When Sr2YGaS5 (space group Cmc21, no. 36) is calculated with r²SCAN, the electron Frohlich coupling is 1.57, the electron polaron binding is 51 meV, the electron polaron mass is 0.48 m_e, the hole Frohlich coupling is 2.52, the hole polaron binding is 84 meV and the hole polaron mass is 2.0 m_e.

When scheelite-type HfGeO4 is calculated with r²SCAN, the electron Frohlich coupling is 2.30, the electron polaron binding is 171 meV, the electron polaron mass is 1.5 m_e, the hole Frohlich coupling is 4.62, the hole polaron binding is 358 meV and the mean longitudinal polar phonon is 72 meV.

We ran r²SCAN on chalcopyrite CuGaS2 and found that its electron Frohlich coupling is 0.246, its electron polaron binding is 10 meV, its electron polaron mass is 0.18 m_e, its hole Frohlich coupling is 0.487, its hole polaron binding is 20 meV and its mean longitudinal polar phonon is 41 meV.

We ran r²SCAN on Cs3Ta(O2)4 (space group I-42m, no. 121) and found that its electron Frohlich coupling is 6.77, its hole Frohlich coupling is 17.8 and its mean longitudinal polar phonon is 23 meV.